Simulation summary

rev-vdW-DF2 on r2SCAN+rVV10 geometries gives a single N<sub>2</sub> molecule on free-standing 1H-MoS<sub>2</sub> monolayer with a nearest top-bottom pair of S vacancies (remark: r2SCAN+rVV10 missed its lab check on the few such cases measured; the gas bonds to the opening on its way, and may stay there; the molecule can also react with the sheet; partly strain, at r2SCAN+rVV10's lattice constant) a permeation transition-state energy relative to the gas phase of 0.72 eV and an activation energy for permeation from the physisorbed state of 0.85 eV.

r2SCAN+rVV10 predicts that one Ar atom on free-standing monolayer 1H-MoS2 with a vacancy of one Mo and three of its S neighbours (cut from the upper face) (remark: r2SCAN+rVV10 missed its lab check on the few such cases measured; the defect has reconstructed, with an atom moved to another site) has a permeation transition-state energy relative to the gas phase of 4.04 eV, an E<sub>ads</sub> in the upper-side physisorption well (negative = bound) of -0.115 eV, an E(in-pore minimum) − E(sheet) − E(free gas) of -0.149 eV, an adsorption energy (in its physisorption well on the way out below, negative if bound) of -0.164 eV, a transition-state energy above the upper-side physisorption well for passing through the sheet of 4.16 eV and an overall permeation barrier measured from the well inside the opening of 4.19 eV.

RPBE-D3(0) on r2SCAN+rVV10 geometries predicts that one H2S molecule on free-standing graphene with a six-atom hole (one ring) (remark: r2SCAN+rVV10 missed its lab check on the few such cases measured; one such state, which may not be the lowest) has a reaction energy for dissociative chemisorption from the gas phase of -9.41 eV.

HSE06-D3(BJ) on r2SCAN+rVV10 geometries gives one Cl<sub>2</sub> molecule on free-standing monolayer h-BN with a pyrene-shaped 16-atom pore (four fused rings) whose 10 edge atoms are each terminated by one H (two-sided asymmetry of the relaxed defect, with one side defined as upper) (remark: r2SCAN+rVV10 missed its lab check on the few such cases measured; bonds of the sheet break open; the molecule pulls one of the sheet's atoms from its place; HCl comes free of the sheet; one such state, which may not be the lowest) an energy relative to the free gas (dissociated) of -2.49 eV.